DFT results

Within PET-MAD-S 1.6 (machine-learned potential), MgCuGaSe₃ (Cm, #8) is found to have a lowest optical phonon at the zone centre (negative if imaginary) of 57.91 cm⁻¹.
Within r²SCAN, TaSi₅C₄Ge₂ (P3m1, #156) is found to have a formation energy of 0.18 eV per atom.
MgZnGeO4 (Cmc21) was studied in r2SCAN+D3(BJ), where its mean electronic relative permittivity equals 3.844 and its long-wavelength refractive index (mean over directions) equals 1.961.
Within r²SCAN, Sc₃NiCu₂ (Cmmm, #65) is found to have a lowest optical phonon at the zone centre (negative if imaginary) of 47.67 cm⁻¹.
Pb3Sn3SeS5 (Cm) (+1.5% biaxial strain in the (100) plane) was studied in PBEsol, where its energy relative to the unstrained cell equals 2.525 meV/atom and its mean in-plane stress, positive in tension equals 1.007 GPa.
Sr₂Bi₂O₂S₃ (C2/m, #12) was studied in TASK, where its hole mass (harmonic mean over directions) equals 0.591 m_e.
LaAgCdSb2 (P3m1) (+3% shear strain between [11-20] and [1-100]) was studied in HSE06, where its lowest optical phonon at the zone centre (negative if imaginary) equals 45.05 cm⁻¹.
CdHgS2 (P-4m2) (at 2 GPa) was studied in CHGNet 0.3.0 (machine-learned potential) (remark: without LO-TO splitting), where its highest zone-center phonon equals 302 cm⁻¹.
Mg₂Zn₂S₃Se (Pm, #6) (-0.8% [010] uniaxial strain) was studied in PET-MAD-S 1.6 (machine-learned potential), where its volume equals 21.9 Å³ per atom.
ZnSbTe (Pmn2₁, #31) was studied in HSE06, where its volume equals 26.6 Å³ per atom.
NaGaGeO4 (I-4) was studied in DD-RSH-CAM, where its calculated smallest direct gap equals 7.873 eV.
Within rev-vdW-DF2, Ba₂FeTaO₆ (Fm3̄m, #225) (remark: not the ground state) is found to have a largest spin moment on one atom of 3.966 μB.
Sr₂OIBr (Ima2, #46) (biaxial ε_∥ = -1.5%, (100) plane) was studied in r2SCANh, where its calculated smallest direct gap equals 4.895 eV, its energy relative to the unstrained cell equals 1.951 meV/atom and its mean in-plane stress, positive in tension equals -0.738 GPa.
Zn₂PSe₄ (I4̄2m, #121) was studied in PBEsol, where its lowest optical phonon at the zone centre (negative if imaginary) equals -94.64 cm⁻¹.
ordered Mg₀.₂₅Cd₀.₇₅S (P3m1, #156) was studied in vdW-DF-cx, where its formation energy equals -0.98 eV per atom.
SrCa₂O₃ (Immm, #71) was studied in DD-RSH-CAM, where its calculated smallest direct gap equals 5.561 eV.